Calculated properties

With DFT-r2SCAN, we obtain for Y5ZrZn6 (Cmmm) a volume of 21.8 Å³/atom.
Calculations on Ti₃Rh₄Zn (P4/mmm) with DFT-r2SCAN yield an absorption of a small sphere in water (400 to 700 nm) of 8.2 μm²/μm³ and an absorption of a small sphere in water (700 to 1350 nm) of 5.8 μm²/μm³.